Computed values

hybrid DFT (HSE06) gives interstitial H in amorphous Ga-Zn oxide (Ga:Zn = 5:1) (174-atom sample no. 1, Fermi level at the conduction band minimum, against ½H2) (remark: a learned potential made the glass; not checked against measurements; includes a lasting rearrangement of the glass) a formation energy of the charge -1 defect at its most stable site as an OH group with two electrons trapped alongside of 0.16 eV. hybrid DFT (HSE06) gives H interstitial in 1:1:4 (In:Ga:Zn) amorphous In-Ga-Zn oxide (156-atom sample no. 5, Fermi level at the conduction band minimum, against ½H2) (remark: a learned potential made the glass; not checked against measurements) a formation energy at the most stable site in charge state +1 of -0.98 eV and a formation energy at the most stable site in charge state -1 (hydride only at charge -1) of 0.63 eV. DD-PBE0 predicts that hydrogen interstitial (H_i) in amorphous In-Zn oxide with In:Zn = 2:1 (168-atom sample no. 5, Fermi level at the conduction band minimum, against ½H2) (remark: a learned potential made the glass; not checked against measurements; includes a lasting rearrangement of the glass) has a formation energy of the charge -1 defect at its most stable site as an OH group with two electrons trapped alongside of 0.21 eV. DFT (r2SCAN) gives interstitial H in amorphous Ga-Zn oxide (Ga:Zn = 1:1) (162-atom sample no. 1, Fermi level at the conduction band minimum, against ½H2) (remark: a learned potential made the glass; not checked against measurements) a formation energy at the most stable site in charge state +1 of -0.62 eV and a formation energy at the most stable site in charge state -1 (hydride only at charge -1) of 0.10 eV. HISS gives hydrogen interstitial (H_i) in amorphous In-Ga oxide with In:Ga = 2:1 (mean over samples, Fermi level at the conduction band minimum, against ½H2) (remark: a learned potential made the glass; not checked against measurements) a formation energy at the most stable site in charge state +1 of -1.01 eV and a formation energy at the most stable site in charge state -1 (hydride only at charge -1) of 0.44 eV. HISS gives interstitial H in amorphous In-Ga-Zn oxide (In:Ga:Zn = 3:1:2) (168-atom sample no. 3, Fermi level at the conduction band minimum, against ½H2) (remark: a learned potential made the glass; not checked against measurements) a formation energy at the most stable site in charge state +1 of -1.02 eV, a formation energy at the most stable site in charge state -1 (hydride only at charge -1) of 0.45 eV and a formation energy of the charge -1 defect at its most stable site as an OH group with two electrons trapped alongside of 0.50 eV. hybrid DFT (HSE06) gives V_O defect in amorphous InGaZnO4 with a low density of 4.75 g/cm³ (168-atom sample no. 3, Fermi level at the conduction band minimum, against ½O2) (remark: a learned potential made the glass; not checked against measurements) a formation energy at the most stable site in charge state +2 of 2.66 eV and a formation energy at the most stable site in charge state 0 of 2.32 eV. HSE06 (relaxed in HSE06) predicts that H interstitial in 3:2:1 (In:Ga:Zn) amorphous In-Ga-Zn oxide (174-atom sample no. 1, Fermi level at the conduction band minimum, against ½H2) (remark: a learned potential made the glass; not checked against measurements) has a formation energy at the most stable site in charge state +1 of -1.05 eV and a formation energy at the most stable site in charge state -1 (hydride only at charge -1) of 0.65 eV. DFT (r2SCAN) predicts that oxygen vacancy (V_O) in amorphous gallium zinc oxide with Ga:Zn = 1:5 (150-atom sample no. 6, Fermi level at the conduction band minimum, against ½O2) (remark: a learned potential made the glass; not checked against measurements; corrected for the glass's own relaxation) has a formation energy at the most stable site in charge state +2 of 2.33 eV. DFT (r2SCAN) gives H_i in a-In2O3 (180-atom sample no. 3, Fermi level at the conduction band minimum, against ½H2) (remark: a learned potential made the glass; not checked against measurements) a formation energy at the most stable site in charge state +1 of -1.87 eV and a formation energy at the most stable site in charge state -1 (hydride only at charge -1) of 1.27 eV. hybrid DFT (HSE06) gives O-vacancy defect in a-In-Ga-Zn-O of metal composition In:Ga:Zn = 1:3:2 (atomic) (168-atom sample no. 4, Fermi level at the conduction band minimum, against ½O2) (remark: a learned potential made the glass; not checked against measurements; corrected for the glass's own relaxation) a formation energy at the most stable site in charge state +2 of 2.54 eV and a formation energy at the most stable site in charge state 0 of 2.27 eV. DD-PBE0 gives H interstitial in 2:1:1 (In:Ga:Zn) amorphous In-Ga-Zn oxide (171-atom sample no. 1, Fermi level at the conduction band minimum, against ½H2) (remark: a learned potential made the glass; not checked against measurements; includes a lasting rearrangement of the glass) a formation energy of the charge -1 defect at its most stable site as an OH group with two electrons trapped alongside of -0.31 eV. HSE06 (relaxed in HSE06) gives H interstitial in 3:1:2 (In:Sn:Zn) amorphous In-Sn-Zn oxide (145-atom sample no. 1, Fermi level at the conduction band minimum, against ½H2) (remark: a learned potential made the glass; not checked against measurements; includes a lasting rearrangement of the glass) a formation energy of the charge -1 defect at its most stable site as an OH group with two electrons trapped alongside of -0.07 eV. DFT (r2SCAN) gives interstitial H in amorphous In-Ga-Zn oxide (In:Ga:Zn = 1:4:1) (174-atom sample no. 8, Fermi level at the conduction band minimum, against ½H2) (remark: a learned potential made the glass; not checked against measurements; includes a lasting rearrangement of the glass) a formation energy of the charge -1 defect at its most stable site as an OH group with two electrons trapped alongside of 0.13 eV. hybrid DFT (HSE06) predicts that an O vacancy in amorphous In-Ga-Zn oxide (In:Ga:Zn = 1:2:1) (171-atom sample no. 1, Fermi level at the conduction band minimum, against ½O2) (remark: a learned potential made the glass; not checked against measurements) has a formation energy at the most stable site in charge state +2 of 2.39 eV and a formation energy at the most stable site in charge state 0 of 2.70 eV. DFT (r2SCAN) gives hydrogen interstitial (H_i) in amorphous In-Ga oxide with In:Ga = 1:2 (180-atom sample no. 1, Fermi level at the conduction band minimum, against ½H2) (remark: a learned potential made the glass; not checked against measurements; includes a lasting rearrangement of the glass) a formation energy of the charge -1 defect at its most stable site as an OH group with two electrons trapped alongside of 0.10 eV. HISS gives hydrogen interstitial (H_i) in amorphous In-Zn oxide with In:Zn = 1:3 (153-atom sample no. 4, Fermi level at the conduction band minimum, against ½H2) (remark: a learned potential made the glass; not checked against measurements) a formation energy at the most stable site in charge state +1 of -0.66 eV and a formation energy at the most stable site in charge state -1 (hydride only at charge -1) of 0.62 eV. hybrid DFT (HSE06) gives hydrogen interstitial (H_i) in amorphous In-Ga oxide with In:Ga = 1:5 (180-atom sample no. 7, Fermi level at the conduction band minimum, against ½H2) (remark: a learned potential made the glass; not checked against measurements) a formation energy at the most stable site in charge state +1 of -0.56 eV and a formation energy at the most stable site in charge state -1 (hydride only at charge -1) of 0.43 eV. DFT (r2SCAN) predicts that an O vacancy in amorphous In-Ga-Zn oxide (In:Ga:Zn = 2:1:3) (162-atom sample no. 6, Fermi level at the conduction band minimum, against ½O2) (remark: a learned potential made the glass; not checked against measurements) has a formation energy at the most stable site in charge state +2 of 1.60 eV and a formation energy at the most stable site in charge state 0 of 2.77 eV. DD-PBE0 predicts that H interstitial in 10:1:1 (In:Ga:Zn) amorphous In-Ga-Zn oxide (177-atom sample no. 6, Fermi level at the conduction band minimum, against ½H2) (remark: a learned potential made the glass; not checked against measurements; includes a lasting rearrangement of the glass) has a formation energy of the charge -1 defect at its most stable site as an OH group with two electrons trapped alongside of 0.98 eV. HISS gives an O vacancy in amorphous In-Ga-Zn oxide (In:Ga:Zn = 5:1:6) (162-atom sample no. 2, Fermi level at the conduction band minimum, against ½O2) (remark: a learned potential made the glass; not checked against measurements; corrected for the glass's own relaxation) a formation energy at the most stable site in charge state +2 of 2.39 eV. hybrid DFT (HSE06) gives H interstitial in 2:2:1 (In:Ga:Zn) amorphous In-Ga-Zn oxide (168-atom sample no. 5, Fermi level at the conduction band minimum, against ½H2) (remark: a learned potential made the glass; not checked against measurements) a formation energy at the most stable site in charge state +1 of -1.30 eV and a formation energy at the most stable site in charge state -1 (hydride only at charge -1) of 0.44 eV. DFT (r2SCAN) predicts that H_i in a-Ga2O3 (180-atom sample no. 7, Fermi level at the conduction band minimum, against ½H2) (remark: a learned potential made the glass; not checked against measurements) has a formation energy at the most stable site in charge state +1 of -0.47 eV and a formation energy at the most stable site in charge state -1 (hydride only at charge -1) of 0.50 eV. HISS predicts that H interstitial in 4:2:3 (In:Ga:Zn) amorphous In-Ga-Zn oxide (168-atom sample no. 6, Fermi level at the conduction band minimum, against ½H2) (remark: a learned potential made the glass; not checked against measurements; includes a lasting rearrangement of the glass) has a formation energy of the charge -1 defect at its most stable site as an OH group with two electrons trapped alongside of -0.01 eV. DFT (r2SCAN) predicts that H interstitial in 5:1:3 (In:Ga:Zn) amorphous In-Ga-Zn oxide (168-atom sample no. 5, Fermi level at the conduction band minimum, against ½H2) (remark: a learned potential made the glass; not checked against measurements; the trap may ionise in a larger cell) has a formation energy of the charge -1 defect at its most stable site as an OH group with two electrons trapped alongside of 0.57 eV. DFT (r2SCAN) predicts that hydrogen interstitial (H_i) in amorphous In-Ga oxide with In:Ga = 1:1 (180-atom sample no. 1, Fermi level at the conduction band minimum, against ½H2) (remark: a learned potential made the glass; not checked against measurements) has a formation energy at the most stable site in charge state +1 of -1.28 eV and a formation energy at the most stable site in charge state -1 (hydride only at charge -1) of 1.01 eV. DD-PBE0 predicts that H interstitial in 2:3:1 (In:Ga:Zn) amorphous In-Ga-Zn oxide (174-atom sample no. 2, Fermi level at the conduction band minimum, against ½H2) (remark: a learned potential made the glass; not checked against measurements) has a formation energy at the most stable site in charge state +1 of -0.93 eV and a formation energy at the most stable site in charge state -1 (hydride only at charge -1) of -0.07 eV. hybrid DFT (HSE06) gives oxygen vacancy (V_O) in amorphous indium zinc oxide with In:Zn = 5:1 (174-atom sample no. 7, Fermi level at the conduction band minimum, against ½O2) (remark: a learned potential made the glass; not checked against measurements; corrected for the glass's own relaxation) a formation energy at the most stable site in charge state +2 of 0.86 eV. hybrid DFT (HSE06) gives interstitial H in amorphous In-Ga-Zn oxide (In:Ga:Zn = 3:1:1) (168-atom sample no. 3, Fermi level at the conduction band minimum, against ½H2) (remark: a learned potential made the glass; not checked against measurements; includes a lasting rearrangement of the glass) a formation energy of the charge -1 defect at its most stable site as an OH group with two electrons trapped alongside of 0.16 eV. hybrid DFT (HSE06) predicts that O-vacancy defect in a-In-Ga-Zn-O of metal composition In:Ga:Zn = 2:1:2 (atomic) (161-atom sample no. 1, Fermi level at the conduction band minimum, against ½O2) (remark: a learned potential made the glass; not checked against measurements) has a formation energy at the most stable site in charge state +2 of 1.72 eV and a formation energy at the most stable site in charge state 0 of 2.65 eV. DFT (r2SCAN) predicts that an O vacancy in amorphous Ga-Zn oxide (Ga:Zn = 1:2) (156-atom sample no. 2, Fermi level at the conduction band minimum, against ½O2) (remark: a learned potential made the glass; not checked against measurements; corrected for the glass's own relaxation) has a formation energy at the most stable site in charge state 0 of 3.17 eV. HISS gives O-vacancy defect in a-In-Ga-Zn-O of metal composition In:Ga:Zn = 1:1:2 (atomic) (162-atom sample no. 5, Fermi level at the conduction band minimum, against ½O2) (remark: a learned potential made the glass; not checked against measurements) a formation energy at the most stable site in charge state +2 of 3.81 eV and a formation energy at the most stable site in charge state 0 of 3.07 eV.